Calculated properties

La2BaO4 in Cc was studied in r2SCAN+U, at the ground state's structure, where its Eu²⁺ 5d level depth below the CBM (est.) equals 0.33 eV.